Computed values

Mo in an interstitial position (Mo$_{i}$) in gallium(III) nitride (charge +3, spin 3/2, about Cs symmetry, nucleus: Ga with 4 N at 1.81 to 2.07 Å and 1 Mo at 2.44 Å, 2.44 Å from the atom with the most spin, mean of 2 alike) was studied in PBEsol on HSE06 geometries (remark: the isotropic part lacks core polarization), where its A$_{iso}$(⁶⁹Ga) equals -15.6 MHz and its axial hyperfine coupling constant b of ⁶⁹Ga (with A∥ = a + 2b) equals 2.94 MHz.